According to WC, MgCd5S4Te2 [Cm, No. 8] has a volume per atom of 27.1 Å3/atom.